Computed values

| crystal | system | theory | remark | stretched Ir-C bond length in the TS geometry (bond breaking) [Å] | r(C···O) of the newly forming bond in the transition structure [Å] | magnitude of the TS imaginary frequency with the slab atoms held fixed [1/cm] | transition-state net Bader charge of the adsorbate [e] | zero-point vibrational energy correction to the forward reaction barrier [eV] |
|---|---|---|---|---|---|---|---|---|
| the reaction Ir(Me-amd)(CO)2* + O* → Ir(Me-amd)(CO)* + CO2* on Ir(111) precovered with 7.4 O per nm² | 1.61 nm² cell, Me-amd: N,N'-dimethylacetamidinate | rev-vdW-DF2 | the barrier may be too high, as the path starts above the reactants' lowest state; the barrier may be too low, as DFT didn't follow the whole path; DFT didn't follow the whole path | 1.96 | 1.90 | 326 | -0.31 | -0.08 |